Computed values

Q: What does HSE06 give for SrLaHfTaO4N2 (P21)?
A: The volume is 13.4 Å3/atom.